[harmonic transition-state theory on rev-vdW-DF2] reaction Rh(CH2CHCHCH)(Cp)* → Rh(Cp)* + CH2CHCHCH* on Rh(100) (remark: this method missed its lab check on barriers; the barrier may be too low, as DFT didn't follow the whole path): log10 of the backward rate constant in s⁻¹ (300 °C, per site at unit coverages) = 3.9